First-principles data

Compound; Space group; Case; Theory; Remark; Result; observed
marcasite-type ruthenium diarsenide (010) surface; #58; 15.4 Å film; DFT-PBEsol; -; electron affinity 4.8 eV; -
In3Ga3AsP5; #8; -; MACE-MPA-0 (machine-learned potential); -; volume 24 Å³/atom; -
InAlS3; Cm; sheet, 2 layers; r2SCAN+D3(BJ); -; calculated band gap 1.5 eV; -
Ta3Nb2C5 (tantalum niobium carbide); #71; -; DFT-PBEsol; -; "lattice constant a 3.146 Å; lattice constant b 4.446 Å; lattice constant c 15.70 Å; density 11.93 g/cm³; mean distance to the nearest neighbour 2.219 Å; shortest distance between two atoms 2.218 Å"; -
RhPtO4 (rhodium platinum oxide); #65; point defect Fe_Pt, 1 in 4; DFT-PBE; -; "lattice constant a 6.398 Å; lattice constant b 6.418 Å; lattice constant c 3.115 Å; mean distance from the doped site to its 6 nearest neighbours 1.914 Å; change in volume per atom -2.599 %"; -
rhombohedral K2Sn2O3; #166; -; DFT-PBEsol; -; formation energy -1.5 eV/atom; -
Hf3S4Se2; Cm; -; DFT (LDA); -; hole mass (harmonic mean over directions) 0.358 m_e; -
TaNbO5 (tantalum niobium oxide); #11; (010) surface plane, 3.8 Å film; DFT-PBE; -; calculated smallest direct gap 2.867 eV; -
InSbSTe2; #160; -; PBE+D3(BJ); -; lowest optical phonon at the zone centre (negative if imaginary) 44.41 cm⁻¹; -
LiAgF2 (lithium silver fluoride); #31; (110) surface plane, 8.5 Å film; HSEsol; -; ionization potential 7.8 eV; -
RuIr3O8 (ruthenium iridium oxide); #65; (100) surface plane, 9.5 Å film; DFT-PBEsol; -; work function 5.9 eV; -
InGa5P5As; #156; -; DFT (r2SCAN); -; formation energy -0.5 eV/atom; -
Ti2W2Cu; Cm; -; DFT (r2SCAN); -; density of states within about 0.4 eV of the Fermi level 0.922 states/eV per atom; -
Nb4C5; I4/m; -; PET-OMat-S (machine-learned potential); -; "elastic constant C44 121.7 GPa; highest zone-centre vibration of the computed cell 660.0 cm⁻¹; Poisson's ratio (Hill average) 0.240; longitudinal speed of sound in a polycrystal 8.150 km/s; transverse speed of sound in a polycrystal 4.766 km/s; elastic Debye temperature 682.1 K"; -
Ba3CdF8; Pm; neutral F vacancy (site 6 of 8), 24-atom cell; DFT-PBE; -; "calculated widest gap near the Fermi level 4.011 eV; calculated gap between filled and empty levels 0.000 eV"; -
Hf2ZrS5Se; #156; vanadium at the Hf position (next to 3 S and 3 Se), 12.5% V; r2SCAN+D3(BJ); -; "net spin moment of the cell 1 μB; largest spin moment on one atom 1.463 μB"; -
Sc3CuS3Se2; #189; -; DFT-PBE; doubtful; electron effective mass 1.66 m_e; -
HfZrO4 (hafnium zirconate); #7; (010) surface plane, 10.5 Å film; hybrid DFT (HSE06); doubtful: the cells may differ in a second way, such as a distortion that only some of them made, so their differences needn't come from the stated change; calculated smallest direct gap 5.513 eV; -
Pt2Ni2GeSi3; #6; -; DFT-PBEsol; -; "lattice constant a 5.383 Å; lattice constant b 3.475 Å; lattice constant c 5.847 Å"; -
MoSeTe; -; sheet; DFT (LDA); doubtful; electron affinity 5.1 eV; -
W2GeSi3; #65; point defect Nb_W (next to 10 Si), 1 in 8; DFT-PBE; doubtful: it includes the strain energy of another functional's geometry; substitution energy -0.6 eV; -
Rb3TaO8 (rubidium tantalum oxide); #121; neutral point defect Va_Rb (8-fold site), 24-atom cell; DFT-PBE; -; "net spin moment of the cell 1 μB; largest spin moment on one atom 0.071 μB"; -
elemental silicon-I (111) surface; -; 6.3 Å film, hydrogen-capped; DFT-PBEsol; -; surface energy relative to the bulk and H2 molecules 0.142 J/m²; -
BiSbSeTe2; #12; sheet, 2 layers; PBE0@PBE; -; calculated smallest direct gap 1.226 eV; -
Nb (niobium metal); #229; -; rSCAN; doubtful; density of states within about 0.4 eV of the Fermi level 1.361 states/eV per atom; -
YB6 (yttrium hexaboride); #221; neutral point defect Va_Y, 28-atom cell; DFT-PBE; -; density of states within about 0.4 eV of the Fermi level 0.062 states/eV per atom; -
Mo4Te3S5; #8; -; PET-OMat-S+D3(BJ) (machine-learned potential); -; formation energy -0.7 eV/atom; -
wurtzite MgTe; P63mc; (11-20) surface, 4.6 Å film; GLLB-SC; -; calculated smallest direct gap 5.776 eV; bulk MgTe (β, wurtzite, P63mc): band gap = 3.49 eV (direct)
MoSSe; #8; -; PBE+D3(BJ); -; "lattice constant a 12.58 Å; lattice constant b 3.217 Å; lattice constant c 5.568 Å; density 6.181 g/cm³; mean distance to the nearest neighbour 2.439 Å; β of the conventional cell 99.20 °"; -
Zr2CN (100) surface; #129; 6.5 Å film; DFT-PBEsol; -; surface energy 3.3 J/m2; -
Ti2N2O; #36; -; AM05; -; electron effective mass 0.94 m_e; -
Ge3Si3N8; #146; neutral point defect Va_N (next to 2 Ge and 1 Si), 28-atom cell; MS2; -; "net spin moment of the cell 1 μB; largest spin moment on one atom 0.123 μB"; -